Simulation summary

Nb2Se9 (001)/InP (100) was studied in r2SCAN+rVV10 with HSE06 band edges, where its hole barrier from Nb2Se9 into InP equals -0.0189 eV and its electron barrier from InP into Nb2Se9 equals 0.0873 eV.
Within r2SCAN+rVV10, CdBr2 (0001) [4H polytype] covered by HfGeO4 (112), lattice match 2 is found to have a work of separation W_sep of 0.266 J/m², a smallest cross-interface atomic separation of 3.08 Å and an interface dipole Δ of 0.133 eV.
Within r2SCAN+rVV10 with HSE06 band edges, Pca21 ZrO2(100) on P21 HfZrO4(001) [ferroelectric hafnia (100)] is found to have a hole barrier from ZrO2 into HfZrO4 of 0.0587 eV and an electron barrier from HfZrO4 into ZrO2 of -0.160 eV.
a Rh (111) contact to BaAgP (11-20), lattice match 2 was studied in r2SCAN+rVV10 with HSE06 band edges (remark: this method failed a lab check: a barrier's change between two metals on one substrate), where its electron injection barrier equals 0.207 eV and its hole injection barrier equals 0.528 eV.
Within r2SCAN+rVV10 with HSE06 band edges, a NbAu2 (11-20) contact to AgIn5Se8 (001) (remark: this method failed a lab check: a barrier's change between two metals on one substrate) is found to have an electron injection barrier of 0.395 eV and a hole injection barrier of 0.786 eV.
YScO3 (100) covered by Nb (110), lattice match 2 was studied in r2SCAN+rVV10, where its smallest cross-interface atomic separation equals 2.04 Å and its interface dipole Δ equals 2.13 eV.
Within r2SCAN+rVV10, Pm-3m Pd3Sn(111) on P4/nmm InBi(102) is found to have a work of separation W_sep of 1.63 J/m², a smallest cross-interface atomic separation of 2.69 Å and a contact potential difference Φ(Pd3Sn) − Φ(InBi) of 0.569 eV.
Ba2ZnSb2 (010) covered by MgCu2 (100) was studied in r2SCAN+rVV10, where its smallest cross-interface atomic separation equals 2.58 Å and its interface dipole Δ equals 1.71 eV.
Within r2SCAN+rVV10 with HSE06 band edges, P-3m1 Ta2C(0001) on P4/mmm TlAlF4(001) (remark: this method failed a lab check: a barrier's change between two metals on one substrate) is found to have an electron injection barrier of 2.29 eV and a hole injection barrier of 2.97 eV.
BaMg2As2 (10-11)/CuInSe2 (101) was studied in r2SCAN+rVV10 with HSE06 band edges, where its hole barrier from BaMg2As2 into CuInSe2 equals 0.783 eV and its electron barrier from CuInSe2 into BaMg2As2 equals 1.62 eV.
WO3 (001) covered by Hf (0001) was studied in r2SCAN+rVV10, where its smallest cross-interface atomic separation equals 1.99 Å and its interface dipole Δ equals -1.27 eV.
Mg2Si (110) covered by monoclinic MoO2 (100) was studied in r2SCAN+rVV10, where its smallest cross-interface atomic separation equals 1.73 Å and its interface dipole Δ equals 0.568 eV.
Within r2SCAN+rVV10, Fm-3m Pt(111) on R-3 ZnTiO3(10-14) is found to have a smallest cross-interface atomic separation of 1.97 Å and an interface dipole Δ of 0.364 eV.
Within r2SCAN+rVV10, KI (100) covered by AlInAs2 (112) [zincblende (110)], lattice match 2 is found to have a work of separation W_sep of 0.206 J/m², a smallest cross-interface atomic separation of 3.04 Å and an interface dipole Δ of 0.732 eV.
Within r2SCAN+rVV10 with HSE06 band edges, a WSi2 (110) contact to rhombohedral InSe (0001) (remark: this method failed a lab check: a barrier's change between two metals on one substrate) is found to have an electron injection barrier of -0.0644 eV and a hole injection barrier of 1.19 eV.
the Ir (111)/CdF2 (111) interface was studied in r2SCAN+rVV10 with HSE06 band edges, where its electron injection barrier equals 0.911 eV.
ZnTe/AlAs0.3125Sb0.6875 on InAs(110) was studied in HSE06+SOC (remark: this method failed a lab check: barrier for electrons), where its electron barrier from ZnTe into AlAs0.3125Sb0.6875 equals -0.197 eV.
Within r2SCAN+rVV10 with HSE06 band edges, MgGeAs2 (110)/ZnGeAs2 (110) is found to have a hole barrier from MgGeAs2 into ZnGeAs2 of -0.374 eV and an electron barrier from ZnGeAs2 into MgGeAs2 of 0.118 eV.
Within r2SCAN+rVV10, Pm-3m YbHg(110) on F-43m ZnS(110) (remark: this method failed a lab check: work of separation) is found to have a work of separation W_sep of 1.54 J/m².
ZrB2 (0001) covered by Rh (111) was studied in r2SCAN+rVV10, where its work of separation W_sep equals 5.79 J/m², its smallest cross-interface atomic separation equals 2.52 Å and its contact potential difference Φ(Rh) − Φ(ZrB2) equals 0.451 eV.
Within r2SCAN+rVV10, P63/mmc La(0001) on P63/mmc MoS2(0001) is found to have a smallest cross-interface atomic separation of 2.90 Å and an interface dipole Δ of -1.40 eV.
a BaAg5 (11-21) contact to Ba4Sb2O (001) was studied in r2SCAN+rVV10 with HSE06 band edges (remark: this method failed a lab check: a barrier's change between two metals on one substrate), where its electron injection barrier equals -0.176 eV and its hole injection barrier equals 1.13 eV.
the β-(In0.125Ga0.875)2O3/β-Al0.25In0.5Ga1.25O3 interface, strained to β-(In0.125Ga0.875)2O3 (−201) was studied in a dielectric-dependent hybrid+SOC (remark: this method failed a lab check: barrier for holes), where its hole barrier from β-(In0.125Ga0.875)2O3 into β-Al0.25In0.5Ga1.25O3 equals -0.214 eV.
Within r2SCAN+rVV10 with HSE06 band edges, Fm-3m MgO(100) on I4/mcm CsN3(112) is found to have a hole barrier from MgO into CsN3 of 0.139 eV and an electron barrier from CsN3 into MgO of 1.43 eV.
Ca4As2S (I-42d) was studied in r2SCAN+rVV10, where its ΔHf equals -1.7 eV/atom.
Within r2SCAN+rVV10 with HSE06 band edges, a Pd2Si (11-21) contact to AlSb (110) (remark: this method failed a lab check: a barrier's change between two metals on one substrate) is found to have an electron injection barrier of 0.989 eV and a hole injection barrier of 0.565 eV.
Within r²SCAN, the BeTi/a-ZrO2 interface (remark: a learned potential made the glass; this method failed a lab check: effective work function on HfO₂) is found to have an effective gate work function φm,eff of 3.79 eV.
Au (100) covered by Ta4N5 (100) was studied in r2SCAN+rVV10, where its work of separation W_sep equals 2.24 J/m², its smallest cross-interface atomic separation equals 2.51 Å and its contact potential difference Φ(Ta4N5) − Φ(Au) equals -1.67 eV.
Within r2SCAN+rVV10, Al2Ge2O7 (100) covered by NiSi (111) is found to have a smallest cross-interface atomic separation of 1.63 Å and an interface dipole Δ of -1.65 eV.
Al (110) covered by ZrW2 (110) was studied in r2SCAN+rVV10, where its work of separation W_sep equals 4.38 J/m², its smallest cross-interface atomic separation equals 2.59 Å and its contact potential difference Φ(ZrW2) − Φ(Al) equals -0.0483 eV.
Within r2SCAN+rVV10, SrAs2O6 (P-31m) is found to have a mean atomic volume of 12 Å^3/atom.
Within r2SCAN+rVV10 with HSE06 band edges, cubic ZrO2 (110)/SrMg2As2 (10-11) is found to have a hole barrier from ZrO2 into SrMg2As2 of -3.60 eV and an electron barrier from SrMg2As2 into ZrO2 of -0.459 eV.